First-principles data

Calculations on Zn2OSe in I-42d with HSE06 hybrid DFT yield a calculated E_g of 1.76 eV. With r2SCAN+rVV10, we obtain for indium arsenate in No. 63 a ΔE_f of -1.64 eV/atom. Measurements on InAsO4 (phase not stated) find a formation enthalpy of -233.8 kcal/mol (298 K). With r2SCAN+U, we obtain for lead hafnate in No. 167 a calculated density of 10.35 g/cm^3. Calculations on Ni6 Ta1 Zr5 in No. 38 with r2SCAN meta-GGA yield a Fermi velocity (RMS average) of 2.99 10⁵ m/s, a plasma frequency along the a axis of 2.83 eV, a b-axis plasma frequency of 3.12 eV and an unscreened plasma frequency along c of 2.58 eV. Calculations on Os3 Ru2 V1 in No. 189 with r2SCAN meta-GGA yield a bulk modulus B of 357 GPa. With RPBE, we obtain for the (001) surface of KIr3O6 in Cmcm (slab: large) (remark: relaxed again to a volume 8% larger than its try's) an oxygen adsorption energy calculated with the RPBE functional of 3.18 eV, a RPBE adsorption energy of OOH of 3.47 eV and a RPBE-calculated ΔE_ads(O) − ΔE_ads(OOH) of -0.30 eV. Calculations on As2 La1 O2 Pd2 Sr1 in No. 99 with r2SCAN meta-GGA yield a magnetic moment per atom of 0.00 μ_B/atom. With r2SCAN meta-GGA, we obtain for cadmium aluminate in No. 62 an atomic volume of 9.4 Å³/atom.